Simulation summary

HISS predicts that an O DB (two Al backbonds) + H near the a-Al2O3/ML-MoS2 interface (1.3 Å into the amorphous Al2O3 from interface 1) (remark: one site in one model; shallow levels aren't counted; a lower structure may be missing) has a stable charge across the gap of monolayer MoS2 of 0.00 e.